compound	symmetry	system	theory	magnetization M [Bohr magnetons per atom]
K2UF6	P-62m, hexagonal	-	HSE06	0.22
Ni3AuC	R-3m, rhombohedral	-	PBEsol	0.10
FePt2Ni8	-	(100) film, about 12 Å thick (on the ordered crystal's own axes)	r2SCAN	0.91
TiCr2O6	P-31m, trigonal	-	HSE06	0.44